clean (110)-oriented NiAl surface, reaction Ru(EtCp)2 → C14H17Ru* + H* (by C-H scission; Ru(EtCp)2 = bis(ethylcyclopentadienyl)ruthenium) at a full inhibitor layer of butanethiol (bound by BuSH → C4H9S* + ½ H2; 6.5 per nm²), in-plane cell area 0.92 nm², pressure of the gas 10 Pa by transition-state theory on rev-vdW-DF2//r²SCAN+rVV10 (remark: not checked against measurements; a surface atom is drawn up, over an unknown barrier; an inhibitor lifts off the surface, over an unknown barrier; from a constrained structure, not a true saddle; includes a rearrangement of the surface; its electronic state is in doubt; with estimated vibrations) → log10 of the reaction probability per collision (250 °C) -30.0
clean (100)-oriented TiN surface, reaction [C2H5S]* + Ru(EtCp)2 → EtCp* + [C2H5S]Ru(EtCp) (Ru(EtCp)2 = bis(ethylcyclopentadienyl)ruthenium) at a full inhibitor layer of ethanethiol (bound by EtSH → C2H5S* + ½ H2; 5.0 per nm²), in-plane cell area 1.78 nm², pressure of the gas 10 Pa by transition-state theory on rev-vdW-DF2//r²SCAN+rVV10 (remark: not checked against measurements; a higher saddle may lie on the way; no saddle was found; the products lie above the transition state; with estimated vibrations) → log10 of the reaction probability per collision (250 °C) -35.4
bare Mo(110) slab, reaction MoF6 → MoF4* + F* + F* at a full inhibitor layer of trimethoxy(propyl)silane (bound by Si(nPr)(OMe)3 → SiC5H13O2* + CH2O* + ½ H2; 2.0 per nm²), less one molecule per cell,, in-plane cell area 1.54 nm², pressure of the gas 10 Pa by transition-state theory on r²SCAN+rVV10 (remark: not checked against measurements; an upper limit; with estimated vibrations) → log10 of the reaction probability per collision (400 °C) 0.0
bare amorphous Al2O3, reaction Hf(OtBu)4 → Hf(OtBu)3* + OtBu* (Hf(OtBu)4 = tetrakis(tert-butoxo)hafnium), 1.11 nm² cell, gas at 10 Pa by transition-state theory on optB88-vdW//r²SCAN+rVV10 (remark: r2SCAN+rVV10 missed its lab check on sticking probabilities; an upper limit; no saddle was found; one patch of a glass that a learned potential made) → log10 of the reaction probability per collision (250 °C) 0.0
methylated a-SiO2 (SiOCH model) with 2.8 Si-CH3 and 1.4 OH per nm², reaction AlH3(NMe3) → AlH3* + NMe3 (AlH3(NMe3) = trihydrido(trimethylamine)aluminium) at a full inhibitor layer of (dimethylamino)trimethylsilane (bound by SiMe3(NMe2) + H* → SiC3H9* + C2H7N; 0.7 per nm²), in-plane cell area 1.45 nm², pressure of the gas 10 Pa by transition-state theory on r²SCAN+rVV10 (remark: not checked against measurements; no saddle was found; one patch of a glass that a learned potential made; the products lie above the transition state; the slab may have a lower form; with estimated vibrations) → log10 of the reaction probability per collision (250 °C) -8.0
a-Si3N4 slab terminated by NH2 (4.3 nm⁻²) and NH (4.3 nm⁻²), reaction [C5H7O2]* + Ru(cymene)(chd) → [C5H7O2]Ru(cymene)* + chd (Ru(cymene)(chd) = (1,3-cyclohexadiene)(p-cymene)ruthenium) at a full inhibitor layer of acetylacetone (enol) (bound by Hacac + NH2* → C5H7O2* + NH3; 3.4 per nm²), less one molecule per cell,, in-plane cell area 1.16 nm², pressure of the gas 10 Pa by transition-state theory on rev-vdW-DF2//r²SCAN+rVV10 (remark: not checked against measurements; from a constrained structure, not a true saddle; its edge-sharing tetrahedra may be unusually reactive; one patch of a glass that a learned potential made; the products lie above the transition state; the slab has a lower form; with estimated vibrations) → log10 of the reaction probability per collision (250 °C) -23.2
bare W(110) slab, reaction Mo(C6H6)2 → C12H11Mo* + H* (by C-H scission) at a full inhibitor layer of aniline (bound by aniline → C6H6N* + ½ H2; 2.7 per nm²), less one molecule per cell,, in-plane cell area 1.48 nm², pressure of the gas 10 Pa by transition-state theory on r²SCAN+rVV10 (remark: not checked against measurements; a spectator ligand has slipped on or left its metal; a structure isn't fully relaxed; an unconfirmed saddle; other bonds change too; with estimated vibrations) → log10 of the reaction probability per collision (250 °C) 0.0
native oxide of Co metal (wurtzite CoO(0001) model, 5.7 bridging OH groups per nm²), reaction C4H9S* + H2 → BuSH + H* at a full inhibitor layer of butanethiol (bound by BuSH + OH* → C4H9S* + H2O; 5.7 per nm²), in-plane cell area 1.40 nm², pressure of the gas 10 Pa by transition-state theory on optB88-vdW//r²SCAN+rVV10 (remark: r2SCAN+rVV10 missed its lab check on layers' densities and losses; a higher saddle may lie on the way; an unconfirmed saddle; the reference surface relaxed to a lower form; the surface rearranged as it relaxed; this method nearly closes the oxide's gap) → log10 of the reaction probability per collision (250 °C) -14.1
amorphous HfO2 with 6.7 OH/nm², reaction C4H7O2* + H2O → nPrCOOH + OH* at a full inhibitor layer of butanoic acid (bound by nPrCOOH + OH* → C4H7O2* + H2O; 5.0 per nm²), in-plane cell area 1.19 nm², pressure of the gas 10 Pa by transition-state theory on HSE06-D3(BJ)//r²SCAN+rVV10 (remark: r2SCAN+rVV10 missed its lab check on layers' densities and losses; one patch of a glass that a learned potential made; the products lie above the transition state; the saddle covers only an earlier part of the step; the saddle may be that of another motion; the top comes before the co-reactant splits; with estimated vibrations) → log10 of the reaction probability per collision (250 °C) -9.9
amorphous MoO3 with 4.1 OH per nm² (a model of molybdenum's native oxide), carrying the product of Ru(cymene)(chd) → Ru(cymene)* + chd, reaction Ru(cymene)* + H2 → Ru(H2)* + cymene, in-plane cell area 1.46 nm², pressure of the gas 10 Pa by transition-state theory on r²SCAN+rVV10 (remark: not checked against measurements; a lower path may exist; from a constrained structure, not a true saddle; one patch of a glass that a learned potential made; the precursor's own reaction is doubtful; with estimated vibrations) → log10 of the reaction probability per collision (250 °C) -11.3
bare Cu(111) slab, reaction [C6H5FN]* + HfCl4 → Cl* + [C6H5FN]HfCl3 at a full inhibitor layer of FC6H4NH2 (bound by FC6H4NH2 → C6H5NF* + ½ H2; 5.4 per nm²), in-plane cell area 1.48 nm², pressure of the gas 10 Pa by transition-state theory on rev-vdW-DF2//r²SCAN+rVV10 (remark: not checked against measurements; a surface atom is drawn up, over an unknown barrier; no saddle was found; the products lie above the transition state; with estimated vibrations) → log10 of the reaction probability per collision (250 °C) -15.6
Si(100)-(2×1), with one NH2 and one H on each dimer, and every NH2 on the same side of the row, reaction N-H* + MoCl5 → N-MoCl4* + HCl, 1.18 nm² cell, gas at 10 Pa by transition-state theory on optB88-vdW//r²SCAN+rVV10 (remark: r2SCAN+rVV10 missed its lab check on sticking probabilities; a higher saddle may lie on the way; the saddle covers only part of the step; the saddle may be that of another motion) → log10 of the reaction probability per collision (250 °C) 0.0
bare Pt(111), reaction [C4H9O3P]H* + Hf(NMe2)4 → [C4H9O3P]Hf(NMe2)3* + HNMe2 (Hf(NMe2)4 = tetrakis(dimethylamido)hafnium) at a full inhibitor layer of butylphosphonic acid (bound by BuPO3H2 → PC4H10O3* + ½ H2; 4.8 per nm²), 1.67 nm² cell, gas at 10 Pa by transition-state theory on r²SCAN+rVV10 (remark: not checked against measurements; an upper limit; with estimated vibrations) → log10 of the reaction probability per collision (250 °C) 0.0
bare WC(0001), W termination, reaction MoF6 → MoF4* + F* + F* (in which further bonds part too), in-plane cell area 0.88 nm², pressure of the gas 10 Pa by transition-state theory on optB88-vdW//r²SCAN+rVV10 (remark: r2SCAN+rVV10 missed its lab check on sticking probabilities; a higher saddle may lie on the way; an upper limit; no saddle was found; other bonds change too) → log10 of the reaction probability per collision (250 °C) 0.0
Ru(0001)-(2×2)-O (0.25 ML, hcp sites), reaction MoO2Cl2 → MoO2Cl* + Cl* at a full inhibitor layer of aniline (bound by aniline → C6H6N* + ½ H2; 4.0 per nm²), less one molecule per cell,, in-plane cell area 1.76 nm², pressure of the gas 10 Pa by transition-state theory on r²SCAN+rVV10 (remark: not checked against measurements; an upper limit; with estimated vibrations) → log10 of the reaction probability per collision (400 °C) 0.0
Si0.5Ge0.5(100):OH,H with OH on Si and H on Ge in each dimer, alternating sides along the row, reaction O-H* + Hf(NMe2)4 → O-Hf(NMe2)3* + HNMe2 (Hf(NMe2)4 = tetrakis(dimethylamido)hafnium), in-plane cell area 1.22 nm², pressure of the gas 10 Pa by transition-state theory on optB88-vdW//r²SCAN+rVV10 (remark: r2SCAN+rVV10 missed its lab check on sticking probabilities; an upper limit; no saddle was found; one random arrangement of the alloy) → log10 of the reaction probability per collision (250 °C) 0.0